First-principles data

- Zr₃Cu₄Zn₄ (space group No. 12): DFT (r2SCAN) E_form -0.20 eV/atom
- MnSnF₄ (space group No. 5): r2SCAN+U+rVV10 E_form -2.65 eV/atom
- Ti2Mn2Rh2GeSi (space group P-4m2): DFT (r2SCAN) E_form -0.62 eV/atom
- Co₃Mn₃Nb₂O₁₆ (space group No. 1): r2SCAN+U E_form -1.85 eV/atom
- Eu₂YTaO₆ (space group No. 14): DFT (r2SCAN) E_form -3.44 eV/atom
- CaIn₂ (space group No. 74): DFT (r2SCAN) E_form -0.53 eV/atom
- Cs₃U₂NpS₉ (space group No. 164): r2SCAN+rVV10 E_form -1.64 eV/atom
- Re₂SCl₁₂ (space group No. 11): r2SCAN+rVV10 E_form -0.75 eV/atom
- Y3Pd7Ge4 (space group C2/m): DFT (r2SCAN) E_form -0.88 eV/atom
- LiNp₂F₈ (space group No. 12): r2SCAN+U E_form -3.85 eV/atom
- Sr₂LaPd₉ (space group No. 194): DFT (r2SCAN) E_form -0.63 eV/atom
- LiSr2Pb2 (space group C2/m): DFT (r2SCAN) E_form -0.64 eV/atom
- NaBaPuCl₆ (space group No. 163): r2SCAN+U E_form -2.49 eV/atom
- RbNa₂AcI₆ (space group No. 146): r2SCAN+rVV10 E_form -1.62 eV/atom
- K2TlZn2F7 (space group I4/mmm): DFT (r2SCAN) E_form -2.65 eV/atom
- K₃Sr₃OsO₈ (space group No. 166): DFT (r2SCAN) E_form -2.08 eV/atom